First-principles data

| crystal | symmetry | case | method | remark | result |
|---|---|---|---|---|---|
| RuAl (ruthenium monoaluminide) | #221 | Al_Ru | RPBE + dilute-defect thermodynamics | not checked against measurements; uses lower magnetic states in which it wasn't relaxed | apparent defect formation energy at 300 °C, stoichiometric composition 1.06 eV; apparent activation energy of defect formation at 300 °C for a 0.2 at.% Al excess 0.00 eV; apparent activation energy of defect formation at 300 °C for a 0.2 at.% Ru excess 2.11 eV |
| YSi (yttrium monosilicide) | #63 | Si_Y, lowest such form found | RPBE + dilute-defect thermodynamics | not checked against measurements | apparent defect formation energy at 300 °C, stoichiometric composition 2.49 eV; apparent activation energy of defect formation at 300 °C for a 0.2 at.% Si excess -0.02 eV; apparent activation energy of defect formation at 300 °C for a 0.2 at.% Y excess 6.33 eV |
| AlHf | #63 | Al_i, in an open site, not as a dumbbell, lowest such form found | RPBE + dilute-defect thermodynamics | not checked against measurements | apparent defect formation energy at 300 °C, stoichiometric composition 3.05 eV; apparent activation energy of defect formation at 300 °C for a 0.2 at.% Al excess 2.46 eV; apparent activation energy of defect formation at 300 °C for a 0.2 at.% Hf excess 3.65 eV |
| Al8Mo3 | C2/m | Al on Mo's site, site of multiplicity 2 and symmetry 2/m, cell with β = 101° | r2SCAN + dilute-defect thermodynamics | not checked against measurements; uses lower magnetic states in which it wasn't relaxed | apparent defect formation energy at 300 °C, stoichiometric composition 3.31 eV; apparent activation energy of defect formation at 300 °C for a 0.2 at.% Al excess 1.17 eV; apparent activation energy of defect formation at 300 °C for a 0.2 at.% Mo excess 5.20 eV |
| Al3Zr | I4/mmm | Zr on Al's site, site of multiplicity 4 and symmetry 4mm, D023 structure | PBEsol + dilute-defect thermodynamics | not checked against measurements | apparent defect formation energy at 300 °C, stoichiometric composition 1.58 eV; apparent activation energy of defect formation at 300 °C for a 0.2 at.% Al excess 3.47 eV; apparent activation energy of defect formation at 300 °C for a 0.2 at.% Zr excess 0.00 eV |
| Al3Ta | I4/mmm | interstitial Al, Al-Al dumbbell on Al's site, oriented about ⟨001⟩, D022 structure | r2SCAN + dilute-defect thermodynamics | not checked against measurements | apparent defect formation energy at 300 °C, stoichiometric composition 4.12 eV; apparent activation energy of defect formation at 300 °C for a 0.2 at.% Al excess 3.65 eV; apparent activation energy of defect formation at 300 °C for a 0.2 at.% Ta excess 4.47 eV |
| RuSi | Pm-3m | interstitial Ru, Ru-Ru dumbbell on Ru's site, oriented about ⟨110⟩ | r2SCAN + dilute-defect thermodynamics | not checked against measurements | apparent defect formation energy at 300 °C, stoichiometric composition 8.30 eV; apparent activation energy of defect formation at 300 °C for a 0.2 at.% Ru excess 7.86 eV; apparent activation energy of defect formation at 300 °C for a 0.2 at.% Si excess 8.75 eV |
| Mo3Si | Pm-3n | Si on Mo's site paired with interstitial Mo, lowest such form found | PBEsol + dilute-defect thermodynamics | not checked against measurements | apparent defect formation energy at 300 °C, stoichiometric composition 6.38 eV; apparent activation energy of defect formation at 300 °C for a 0.2 at.% Mo excess 7.75 eV; apparent activation energy of defect formation at 300 °C for a 0.2 at.% Si excess 5.01 eV |
| RhAl (rhodium aluminide) | #221 | Al_i, Al-Al dumbbell on Al's site, oriented about ⟨01-1⟩ | RPBE + dilute-defect thermodynamics | not checked against measurements | apparent defect formation energy at 300 °C, stoichiometric composition 7.09 eV; apparent activation energy of defect formation at 300 °C for a 0.2 at.% Al excess 6.33 eV; apparent activation energy of defect formation at 300 °C for a 0.2 at.% Rh excess 7.85 eV |
| ScAl | Pm-3m | Sc on Al's site | RPBE + dilute-defect thermodynamics | not checked against measurements | apparent defect formation energy at 300 °C, stoichiometric composition 0.70 eV; apparent activation energy of defect formation at 300 °C for a 0.2 at.% Al excess 1.74 eV; apparent activation energy of defect formation at 300 °C for a 0.2 at.% Sc excess 0.00 eV |
| Al4Ca | I4/mmm | Ca on Al's site, site of multiplicity 4 and symmetry -4m2 | r2SCAN + dilute-defect thermodynamics | not checked against measurements | apparent defect formation energy at 300 °C, stoichiometric composition 2.81 eV; apparent activation energy of defect formation at 300 °C for a 0.2 at.% Al excess 3.77 eV; apparent activation energy of defect formation at 300 °C for a 0.2 at.% Ca excess -0.03 eV |
| NiSi (nickel monosilicide) | #62 | Si_Ni | PBEsol + dilute-defect thermodynamics | not checked against measurements | apparent defect formation energy at 300 °C, stoichiometric composition 2.40 eV; apparent activation energy of defect formation at 300 °C for a 0.2 at.% Ni excess 4.13 eV; apparent activation energy of defect formation at 300 °C for a 0.2 at.% Si excess -0.04 eV |